Simulation summary

We ran r²SCAN+U on SrV4O9 [P4/n, no. 85] (600 K) and found that its median phonon mean free path for heat conduction is 21 nm, its median heat-carrier speed is 3.1 km/s and its median τph (heat carriers) is 6.1 ps.
When CsCl-type CsI (300 K) is calculated with r²SCAN+rVV10, the median phonon mean free path for heat conduction is 7.0 nm, the median heat-carrier speed is 1.2 km/s and the median τph (heat carriers) is 5.4 ps.
We ran r2SCAN on BiMgO(PO4) [P21/c, no. 14] (600 K) and found that its median phonon mean free path for heat conduction is 17 nm, its median heat-carrier speed is 2.6 km/s and its median τph (heat carriers) is 5.8 ps.
When CaMnSe2 [R-3m] (at 600 K) is calculated with r2SCAN, the median phonon mean free path for heat conduction is 3.0 nm, the median heat-carrier speed is 2.2 km/s and the median τph (heat carriers) is 1.4 ps.
We ran r2SCAN on cubic SrF2 (300 K) and found that its median phonon mean free path for heat conduction is 21 nm, its median heat-carrier speed is 2.8 km/s and its median τph (heat carriers) is 7.1 ps.
When ZnInGaTe4 [I-4, no. 82] (300 K) is calculated with r²SCAN+rVV10, the median phonon mean free path for heat conduction is 85 nm, the median heat-carrier speed is 1.6 km/s and the median τph (heat carriers) is 49 ps.
We ran r²SCAN+U on CuCrSbO6 [P42nm, no. 102] (300 K) and found that its median phonon mean free path for heat conduction is 47 nm, its median heat-carrier speed is 3.8 km/s and its median τph (heat carriers) is 10 ps.
We ran r2SCAN on Au7P10I [P-31m, no. 162] (300 K) and found that its median phonon mean free path for heat conduction is 19 nm, its median heat-carrier speed is 1.6 km/s and its median τph (heat carriers) is 13 ps.
We ran r²SCAN+rVV10 on BaIn2Te4 [P4/nbm, no. 125] (300 K) and found that its median phonon mean free path for heat conduction is 36 nm, its median heat-carrier speed is 1.4 km/s and its median τph (heat carriers) is 23 ps.
We ran r2SCAN on ordered CuIn0.5Al0.5SeS [P1, no. 1] (300 K) and found that its median phonon mean free path for heat conduction is 140 nm, its median heat-carrier speed is 2.4 km/s and its median τph (heat carriers) is 52 ps.
We ran r2SCAN on Tb2S3 [Pnma, no. 62] (300 K) and found that its median phonon mean free path for heat conduction is 23 nm, its median heat-carrier speed is 2.3 km/s and its median τph (heat carriers) is 8.8 ps.
When tetragonal scheelite BiVO4 (300 K) is calculated with r2SCAN, the median phonon mean free path for heat conduction is 0.97 nm, the median heat-carrier speed is 2.1 km/s and the median τph (heat carriers) is 0.50 ps.
When Zn2NiSeO6 [C2/c, no. 15] (600 K) is calculated with r²SCAN+U, the median phonon mean free path for heat conduction is 53 nm, the median heat-carrier speed is 3.4 km/s and the median τph (heat carriers) is 12 ps.
When Ba3MnHf2O9 [P-3m1, no. 164] (300 K) is calculated with r²SCAN+U, the median phonon mean free path for heat conduction is 63 nm, the median heat-carrier speed is 3.0 km/s and the median τph (heat carriers) is 19 ps.
When SrCa4P8 [C2/m, no. 12] (300 K) is calculated with r2SCAN, the median phonon mean free path for heat conduction is 30 nm, the median heat-carrier speed is 3.1 km/s and the median τph (heat carriers) is 9.3 ps.
When K2Cu3P4O12F4 [P21/c] (at 300 K) is calculated with r2SCAN, the median phonon mean free path for heat conduction is 9.8 nm, the median heat-carrier speed is 2.2 km/s and the median τph (heat carriers) is 3.8 ps.
When RhSbS [P213, no. 198] (600 K) is calculated with r2SCAN, the median phonon mean free path for heat conduction is 57 nm, the median heat-carrier speed is 2.9 km/s and the median τph (heat carriers) is 18 ps.
We ran r2SCAN on ordered Sn0.5Ge0.5O2 [Cmmm, no. 65] (300 K) and found that its median phonon mean free path for heat conduction is 68 nm, its median heat-carrier speed is 4.3 km/s and its median τph (heat carriers) is 14 ps.
When CdGeN2 [Pna21, no. 33] (300 K) is calculated with r2SCAN, the median phonon mean free path for heat conduction is 500 nm, the median heat-carrier speed is 3.1 km/s and the median τph (heat carriers) is 120 ps.
We ran r²SCAN+U on ZnCoF4 [P21/c, no. 14] (300 K) and found that its median phonon mean free path for heat conduction is 17 nm, its median heat-carrier speed is 2.8 km/s and its median τph (heat carriers) is 4.8 ps.
We ran r2SCAN on Ca3Zn2P4 [C2/m, no. 12] (300 K) and found that its median phonon mean free path for heat conduction is 25 nm, its median heat-carrier speed is 3.0 km/s and its median τph (heat carriers) is 7.5 ps.
When Ba3MgUS6 [R-3c] (at 600 K) is calculated with r²SCAN+rVV10, the median phonon mean free path for heat conduction is 19 nm, the median heat-carrier speed is 2.4 km/s and the median τph (heat carriers) is 7.4 ps.
We ran r2SCAN on Na4BiIn3S8 [R-3m] (at 300 K) and found that its median phonon mean free path for heat conduction is 17 nm, its median heat-carrier speed is 2.3 km/s and its median τph (heat carriers) is 6.7 ps.
We ran r²SCAN+U+rVV10 on FeBAs2O6 [C2/c, no. 15] (300 K) and found that its median phonon mean free path for heat conduction is 12 nm, its median heat-carrier speed is 2.1 km/s and its median τph (heat carriers) is 5.4 ps.
When Y2FeO5 [Pnma, no. 62] (300 K) is calculated with r²SCAN+U, the median phonon mean free path for heat conduction is 42 nm, the median heat-carrier speed is 3.3 km/s and the median τph (heat carriers) is 12 ps.
When Cu2MnSnTe2Se2 [C2, no. 5] (300 K) is calculated with r²SCAN+rVV10, the median phonon mean free path for heat conduction is 98 nm, the median heat-carrier speed is 1.9 km/s and the median τph (heat carriers) is 45 ps.
We ran r2SCAN on MoMn2P12 [C2/c, no. 15] (600 K) and found that its median phonon mean free path for heat conduction is 42 nm, its median heat-carrier speed is 4.8 km/s and its median τph (heat carriers) is 8.8 ps.
When LiZnPS4 [I-4, no. 82] (300 K) is calculated with r2SCAN, the median phonon mean free path for heat conduction is 59 nm, the median heat-carrier speed is 2.5 km/s and the median τph (heat carriers) is 21 ps.
When BeCdGe2As4 [I-4, no. 82] (300 K) is calculated with r2SCAN, the median phonon mean free path for heat conduction is 270 nm, the median heat-carrier speed is 2.3 km/s and the median τph (heat carriers) is 100 ps.
When Nb2Ru3Ge2 [R3m] (at 300 K) is calculated with r2SCAN, the median phonon mean free path for heat conduction is 30 nm, the median heat-carrier speed is 2.8 km/s and the median τph (heat carriers) is 11 ps.
When rhombohedral graphite (C) [R-3m, no. 166] (300 K) is calculated with r²SCAN+rVV10 (remark: Its ground state's k-mesh showed a gap that its calculated bands lack, so these runs had an insulator's smearing and k-points, and their numbers may be far off), the median phonon mean free path for heat conduction is 250 nm, the median heat-carrier speed is 12 km/s and the median τph (heat carriers) is 9.8 ps.
When AgInCr4S8 [F-43m, no. 216] (300 K) is calculated with r2SCAN, the median phonon mean free path for heat conduction is 150 nm, the median heat-carrier speed is 2.6 km/s and the median τph (heat carriers) is 59 ps.